Calculated properties

Crystal	Space group	Functional	Theoretical band gap [eV]
Sr$_2$SbI	No. 227	HSE06	1.7
Ca2ScRuO6	P1	r²SCAN	1.2